DFT results

| Compound | Space group | Case | Functional | Remark | Result |
|---|---|---|---|---|---|
| H/Si(111) (initially one H atop each surface Si) with 7.8 × 10¹⁴ cm⁻² of the H replaced by Br | - | recoil ejection of Br from the surface, outermost Br coordinated to 1 Si of the surface, one run after a 4.803 eV kick straight out along the normal, lateral cell area 1.15 nm², 0 K | r2SCAN molecular dynamics | - | force pulling the Br back (at 16.26 fs) 2.36 eV/Å; force pulling the Br back (at 35.26 fs) 2.16 eV/Å; force pulling the Br back (at 54.24 fs) 1.89 eV/Å; force pulling the Br back (at 82.06 fs) 1.01 eV/Å; force pulling the Br back (at 117.83 fs) 0.43 eV/Å |
| SiH2I2 adsorbed on hydroxylated monoclinic ZrO2(-111), with 4.5 bridging OH per nm² | - | coverage 0.75 per nm², intact | HSE06-D3//r2SCAN+rVV10 | not checked against measurements; at best metastable, as a reacted form is lower in r2SCAN+rVV10; a bond of the surface opens | adsorption energy (negative if bound) -2.51 eV |
| Si2Ti | Fddd | C54 structure, axes b < a < c, in compression along [010], other stresses relaxed | RPBE | past the first instability in r2SCAN | true compressive stress (at 14% compressive strain) 49.6 GPa; true compressive stress (at 14.6% compressive strain) 50.3 GPa; true compressive stress (at 15% compressive strain) 50.3 GPa; true compressive stress (at 15.3% compressive strain) 49.9 GPa; true compressive stress (at 15.6% compressive strain) 49.5 GPa; true compressive stress (at 16% compressive strain) 48.1 GPa |
| initially clean, siloxane-terminated α-quartz SiO2(0001) with 1.4 O/nm² replaced by F (2 F per O) | - | reaction O(surface) + F2(g) → 2 F(surface) + 1/2 O2(g), periodic surface cell, 1.44 nm² in area | HSE06//r2SCAN+rVV10 | not checked against measurements | mean reaction energy (from zero up to this coverage) -4.86 eV |
| Ge (Fd-3m) with As on 0.463% of the Ge sites (2.0×10²⁰ cm⁻³) | - | periodic array of neutral dopants, at the undoped r2SCAN lattice, no spin-orbit coupling, conduction band edge taken at L | r²SCAN | not checked against measurements | number of free electrons per dopant 1 |
| melt-quenched amorphous InGaZnO4 (quench rate 270 K/ps) | - | O atom (neighbours In at 2.06 Å (which has 5 O), In at 2.06 Å (5 O), In at 2.10 Å (5 O); 3.3 Å from the defect) at an O vacancy (charge 0; the missing O was bonded to 2 In and 1 Ga; nearest metals Ga at 1.6 Å, In at 1.7 Å, In at 2.5 Å, In at 3.5 Å and In at 3.5 Å) | LAK with a full core hole on r2SCAN geometries | such values missed their lab check; a learned potential made the glass | shift of the onset of the O K-edge absorption (relative to the same atom without the defect) 0.00 eV; shift of the centroid of the O K-edge absorption (relative to the same atom without the defect) 0.10 eV |
| (2×2)-O/Ru(0001) (0.25 ML, hcp hollow) | - | Cl atom (bonded to Ru of the surface) of reacted SOCl2 (split into OS (on Ru) and 2 × Cl (on Ru)), at a coverage of 0.99/nm² | PBEsol ΔSCF on r2SCAN+rVV10 geometries | not checked against measurements; other products may be lower | core-level Cl 2p3/2 binding-energy shift (relative to Cl bonded to S in gaseous SOCl2, after adding the adsorbate-free surface's work function) -3.97 eV |
| M-phase (P21/c) HfO2 (011) film with 8 layers of metal ions and vacuum on both sides | - | HCl uptake: 1 per 37 Å² per face | one-shot HSE06 on r2SCAN+rVV10 orbitals and geometries | not checked against measurements; sensitive to the arrangement of H; the k-mesh can miss a band edge | ionisation energy (mean of both faces) 8.73 eV; electron affinity (mean of both faces) 2.84 eV; calculated band gap (counting any surface states) 5.89 eV |
| Rh5 cluster on Ir(111) | - | unreacted with the surface | RPBE | the same calculation in r2SCAN+rVV10 missed its lab check; its magnetic state differs between methods | energy of the heaped or upright form less the flat-lying form 0.79 eV |
| clean Mo(110) surface | - | bis(ethylcyclopentadienyl)ruthenium adsorbed on a full inhibitor layer of pyridine (bound by pyridine → C5H4N* + ½ H2; 4.6 per nm²), 1.54 nm² of surface per supercell | transition-state theory on optB88-vdW//r2SCAN+rVV10 | not checked against measurements; with estimated vibrations | Arrhenius activation energy of molecular desorption (250 °C) 0.82 eV; log10 of the rate constant of molecular desorption in s⁻¹ (150 °C) 8.4; log10 of the rate constant of molecular desorption in s⁻¹ (250 °C) 10.3; log10 of the rate constant of molecular desorption in s⁻¹ (350 °C) 11.6 |
| interstitial hydrogen in amorphous Ga2O3 | - | charge +1 (hydroxyl), O–Ga bond lengths 1.87 and 1.98 Å, H to next O 1.81 Å | r²SCAN | a learned potential made the glass; this method's wavenumbers just missed their lab check | harmonic O-H stretch wavenumber 3384 cm-1; O-H bond length 0.983 Å; Bader charge of H 0.63 e |
| gaseous SnCl3(OMe)⁺ | - | doublet, cation of: trichloro(methoxo)tin | ωB97X-D3(BJ) | - | shortest Sn-Cl distance (center to ligand) 2.234 Å; longest Sn-Cl distance (center to ligand) 2.244 Å; Sn-O distance 2.161 Å; smallest Cl-Sn-Cl angle 117 degrees; largest Cl-Sn-Cl angle 119 degrees; smallest Cl-Sn-O angle 98 degrees |